Calculated properties

Al2InGaSb4 in P-42m; PET-OMAD-S (machine-learned potential); E_f: -0.10 eV per atom
triclinic Al3InGa2As6 in P1, triclinic; PET-OMat-S+D3(BJ) (machine-learned potential); E_f: -0.32 eV per atom
orthorhombic TiCoNi2Si2 in Pmc2_1, orthorhombic; DFT-LDA; E_f: -0.67 eV per atom
monoclinic AlBN2 in Cm, monoclinic; r2SCAN meta-GGA (remark: doubtful: it includes the strain energy of another functional's geometry); E_f: -1.24 eV per atom
rock salt CsCl in Fm-3m, cubic; r2SCAN+D3(BJ) (remark: doubtful: it includes the strain energy of another functional's geometry); E_f: -2.30 eV per atom [expt.: CsCl (CsCl type, Pm-3m): formation enthalpy = -433 kJ/mol (298 K)]
monoclinic MnVAlB2 in C2/m, monoclinic; MACE-MPA-0 (machine-learned potential); E_f: -0.56 eV per atom
rhombohedral Bi2O3 in R-3c, rhombohedral; DFT (PBEsol); E_f: -1.20 eV per atom [expt.: Bi2O3 (P21/c): formation enthalpy = -570.7 kJ/mol (298 K)]
monoclinic ordered W0.5Mo0.5STe in Cm, monoclinic; PET-OMAD-S+D3(BJ) (machine-learned potential); E_f: -0.58 eV per atom
Sc2SeTe2 in R-3m, sheet, 1 layer; PBE+D3(BJ); E_f: -1.26 eV per atom
orthorhombic BaSbO2Cl in Cmcm, orthorhombic; WC; E_f: -2.14 eV per atom
SiO2 in P6422; DFT (PBE) (remark: doubtful: it includes the strain energy of another functional's geometry); E_f: -2.80 eV per atom [expt.: SiO2 (α-quartz, P3121): formation enthalpy = -217.5 kcal/mol (rotating-bomb calorimetry)]
orthorhombic Ta2NbSi6 in C222, orthorhombic; DFT (PBEsol); E_f: -0.61 eV per atom
orthorhombic Co3IrGa12 in Amm2, orthorhombic; MACE-MPA-0 (machine-learned potential); E_f: -0.30 eV per atom
orthorhombic Lu2FeNi3B4C2 in C222, orthorhombic; DFT-LDA; E_f: -0.56 eV per atom
Cs2Ge2I2ClBr3 in P1; PET-OMat-S+D3(BJ) (machine-learned potential); E_f: -1.33 eV per atom
Mg2SnZnO4 in P4/mmm; r2SCAN meta-GGA; E_f: -1.84 eV per atom